Q: What does r2SCAN meta-GGA give for Mo4N3 in I4/mmm?
A: The cell volume per atom is 11 Å³/atom.

Q: What does r2SCAN meta-GGA give for Cu2GeTe2Se in Cmc21?
A: The cell volume per atom is 25 Å³/atom.